r2SCAN meta-GGA predicts that Mo3Si4C7 (R3m) (at 7.5 GPa) has a unit-cell edge length a of 3.070 Å, a cell length c of 56.72 Å, a density of 5.213 g/cm^3 and an average distance from each atom to its closest neighbor of 1.896 Å. PBEsol+D3(BJ) gives dilithium peroxide (LiO) (Fm-3m) an electronic DOS in a window of about ±0.2 eV centered on the Fermi energy of 1.217 states/eV per atom and a mean Fermi velocity ⟨vF⟩ of 2.571 10⁵ m/s.